First-principles data

* monoclinic Ca1 Mg4 S5 in C2/m, #12: r2SCAN ω_max 400 cm-1, maximum longitudinal phonon frequency at the Gamma point 400 cm-1, DOS-weighted average phonon frequency ωav 220 cm-1, Debye temp. (from avg. phonon frequency) 422 K, maximum phonon gap width Δω_max 0 cm-1, vibrational energy at 0 K 40.9 meV/atom
* scheelite-type NdAsO4: r2SCAN ω_max 890 cm-1, maximum longitudinal phonon frequency at the Gamma point 890 cm-1, DOS-weighted average phonon frequency ωav 388 cm-1, Debye temp. (from avg. phonon frequency) 744 K, maximum phonon gap width Δω_max 235 cm-1, vibrational energy at 0 K 72.1 meV/atom